Simulation summary

Ti2IrSi2 (space group C2/m), (010) surface, 3.9 Å film by DFT (r2SCAN) → electron work function 4.53 eV
(110) CoInRhSc surface (space group F$\bar{4}$3m, no. 216), slab thickness = 8.8 Å by MVS → electron work function 4.15 eV
(100) Fe$_{4}$Ge$_{2}$Lu surface (space group P4$_{2}$/mnm, no. 136), slab thickness = 3.5 Å by DFT (r2SCAN) (remark: doubtful) → electron work function 4.36 eV
(100) BaGa$_{6}$Mg$_{2}$ surface (space group Immm, no. 71), slab thickness = 6.5 Å by DFT (r2SCAN) → electron work function 3.72 eV